First-principles data

Crystal; Symmetry; Case; Functional; Remark; Result
KErS2; R-3m, #166; -; r2SCAN and r2SCAN+rVV10; -; "electronic dielectric constant 4.49; ionic dielectric constant 6.26; refractive index n 2.12; birefringence δ 0.247; reflectance R (hν < E_g) 0.129; electronic part of the polarisability (α_el) 12.8 Å³ per formula unit"
Sr2BN2F; Pnma, #62; holes; r2SCAN + SOC; -; "maximum PF/τ at room temperature 5.1 ×10¹⁰ W/(m K² s); maximum PF/τ at 600 K 11 ×10¹⁰ W/(m K² s); maximum PF/τ at 900 K 14 ×10¹⁰ W/(m K² s)"
FeSi-type PtAl; -; electrons; HSE06 + SOC; -; "thermopower at 600 K for a doping level of 1e+18 cm⁻³ 30 μV K⁻¹; thermopower at 600 K for a doping level of 1e+19 cm⁻³ 30 μV K⁻¹; thermopower at 600 K for a doping level of 1e+20 cm⁻³ 28 μV K⁻¹; thermopower at 600 K for a doping level of 1e+21 cm⁻³ 3 μV K⁻¹"
CaHfV2O8; I-4m2, #119; -; DFT (r2SCAN); -; "electron–LO-phonon coupling constant α_e 2.54; binding energy of the electron polaron 167 meV; e⁻ polaron eff. mass 1.7 m_0; Fröhlich electron-phonon coupling parameter for holes 6.27; mean LO phonon frequency ω_LO 63 meV"
SbBO3; Cc, #9; -; r2SCAN+rVV10 and r2SCAN; signs depend on the cell's orientation; "piezoelectric modulus e31 -0.18 C/m2; piezoelectric modulus e32 -0.36 C/m2; piezoelectric modulus e33 -1.02 C/m2; piezoelectric modulus e35 0.10 C/m2"
Li8CoO6; P63cm; -; r2SCAN+U and HSE06; -; "electronic dielectric constant 3.26; ionic dielectric constant 4.33; refractive index n 1.81; birefringence δ 0.000; reflectance R (hν < E_g) 0.083; electronic part of the polarisability (α_el) 14.3 Å³ per formula unit"
rhombohedral CsPbF3; -; -; DFT (r2SCAN); without LO-TO splitting; ω_max(Γ) 410 cm⁻¹
Y3ScO6; Cmc2_1, #36; -; hybrid DFT (HSE06); -; "electronic dielectric constant 3.81; refractive index n 1.95; birefringence δ 0.048; reflectance R (hν < E_g) 0.104; electronic part of the polarisability (α_el) 15.6 Å³ per formula unit"
CaBi3O6; R-3, #148; holes; HSE06 + SOC; -; "thermopower at room temperature for a doping level of 1e+18 cm⁻³ 8 μV K⁻¹; thermopower at room temperature for a doping level of 1e+19 cm⁻³ 8 μV K⁻¹; thermopower at room temperature for a doping level of 1e+20 cm⁻³ 8 μV K⁻¹; thermopower at room temperature for a doping level of 1e+21 cm⁻³ 4 μV K⁻¹"
BaSc2F8; C2/m; -; DFT (r2SCAN); -; "r.m.s. amplitude of vibration of barium parallel to the a axis at 298 K 0.088 Å; Ba rms displacement from equilibrium along b, ⟨u_b²⟩^(1/2), at 298 K 0.078 Å; rms displacement of Ba along c at 298 K 0.078 Å; r.m.s. amplitude of vibration of scandium parallel to the a axis at 298 K 0.070 Å; Sc rms displacement from equilibrium along b, ⟨u_b²⟩^(1/2), at 298 K 0.074 Å; rms displacement of Sc along c at 298 K 0.070 Å"
LiInP2O7; P2_1, #4; at 300 K; DFT (r2SCAN); -; "a-axis lattice thermal conductivity 3.1 W/m·K; κ_L along b 2.7 W/m·K; lattice part of the thermal conductivity along c 3.0 W/m·K"
AgNiIrF6; P-31c, #163; -; hybrid DFT (HSE06); -; "electronic dielectric constant 2.57; refractive index n 1.60; birefringence δ 0.079; reflectance R (hν < E_g) 0.053; electronic part of the polarisability (α_el) 10.4 Å³ per formula unit"
SnB4S7; Pmn2_1, #31; -; hybrid DFT (HSE06); -; "electronic dielectric constant 6.74; refractive index n 2.60; birefringence δ 0.163; reflectance R (hν < E_g) 0.197; electronic part of the polarisability (α_el) 30.7 Å³ per formula unit"
Ba2InNbO6; Fm-3m, #225; Nb 3d core level, reference: niobium, in space group 229; DFT (r2SCAN); -; "core-level-to-VBM binding energy difference 204.71 eV; core-level shift 2.41 eV; core-level binding energy shift due to initial-state effects 0.59 eV; relaxation contribution to the binding energy shift 1.82 eV"
DyNiBi; F-43m, #216; -; DFT (r2SCAN); -; "rms atomic displacement of dysprosium per Cartesian direction at 0 K 0.032 Å; rms atomic displacement of nickel per Cartesian direction at 0 K 0.045 Å; rms atomic displacement of bismuth per Cartesian direction at 0 K 0.030 Å"
CeHf7O16; P1; at 600 K; DFT (r2SCAN); -; "lattice thermal conductivity κ_L 3.3 W/m·K; monoisotopic lattice thermal conductivity 3.3 W/m·K; lattice thermal conductivity at a grain size of 100 nm 2.7 W/m·K; lattice thermal diffusivity 0.99 mm²/s; isochoric heat capacity per unit volume 3.35 MJ/(m³ K); heat-capacity-weighted anharmonic phonon linewidth as a percentage of frequency 4.6"